[hybrid DFT (HSE06)] Cs3RbBr4F4 (No. 38): average distance between Cs and its 5 nearest neighbours = 3.031 Å